Formula, Space group, Theory, V/N [Å3/atom]
In4As3PS8Se8, "C2, No. 5", r²SCAN, 27.9
TlHfSe2Cl, "P2_1/m, No. 11", r2SCAN+rVV10, 27.7
Ge3Si, I-42d, r²SCAN, 22.0
Ni2Sn, "P6_3/mmc, No. 194", r²SCAN, 13.6
Ga4Al2PSb2As3, P1, GGA-PBEsol, 24.1
Rh6Zn5B, Immm, r2SCAN+SOC, 12.7
ZrRuCoAl, "Imm2, No. 44", HISS, 14.3
ScAgSe2, "P2_12_12_1, No. 19", HSE, 22.4
GaB4AsP3Sb, "P1, No. 1", GGA-PBEsol, 14.6
Ca2BiF, "P4/nmm, No. 129", optB88-vdW, 24.3
ordered GeS0.25Se0.75, "P2_1/m, No. 11", rVV10, 24.4
Mg2Nb2O7, "C2/m, No. 12", HSE, 13.5